| Crystal | Symmetry | Functional | Electron density-of-states effective mass [m0] | Valence-band DOS effective mass [m0] | Smallest splitting between the lowest and next conduction bands near the conduction band minimum [eV] | Electron effective mass in the lightest direction [m0] | Effective electron mass m$_n$* in the direction of largest mass [m0] | Energy separation between the CBM and the opposite-spin conduction band edge [eV] |
|---|---|---|---|---|---|---|---|---|
| ordered CuGa$_{0.5}$Al$_{0.5}$O$_2$ | P-3m1 | r2SCAN | 0.59 | 23.37 | 1.61 | 0.45 | 0.69 | 0.00 |